Simulation summary

The initial uptake of tetrakis(dimethylamido)zirconium after the inhibitor (dimethylamino)trimethylsilane (100 Pa; a full layer wherever it stays) on bare Cu(111) versus amorphous SiO2 with 4.1 OH per nm² (precursor at 10 Pa) was studied in transition-state theory on rev-vdW-DF2//r2SCAN+rVV10 (no better than guessing on published processes) (remark: this method missed its lab check on sticking probabilities; first steps on ideal surfaces, not a film's selectivity; one patch of a glass that a learned potential made; the slab has a lower form; this approach missed its lab check on selectivity; uptake on Cu(111) may be too high; uptake on SiO2 may be too high), where its base-10 logarithm of the uptake rate on Cu(111) relative to SiO₂ at 150 °C equals 22.8 and its base-10 logarithm of the uptake rate on Cu(111) relative to SiO₂ at 250 °C equals 19.4.